When Pb₄CdTeSe₄ [I4/m] is calculated with HSE06, the theoretical electronic band gap is 0.92 eV.